- Sr3MgAu3 (C2/m): r²SCAN avg. Bader charge (Sr) 1.33 e, avg. Bader charge (Mg) 1.32 e, avg. Bader charge (Au) -1.77 e